DFT results

[r²SCAN+rVV10] Cs2CuBrCl6 (I4/mmm): electron effective mass = 0.41 m_e
[r²SCAN+rVV10] C14H10ClN3S (P-1): electron effective mass = 12.00 m_e
[r²SCAN+rVV10] K2NaScCl6 (P21/c): electron effective mass = 13.00 m_e
[r²SCAN+rVV10] CsK3Tl2Br6 (C2/m): electron effective mass = 0.72 m_e
[r²SCAN+rVV10] Tl2Ce2US6 (C2/m): electron effective mass = 39.00 m_e
[r²SCAN+rVV10] Rb2NpPu2S6 (C2/m): electron effective mass = 6.80 m_e
[r²SCAN+U+rVV10] Tl6MnCl8 (Fm-3m): electron effective mass = 0.34 m_e
[DFT (r2SCAN)] Na5ReO6 (C2/m): electron effective mass = 2.10 m_e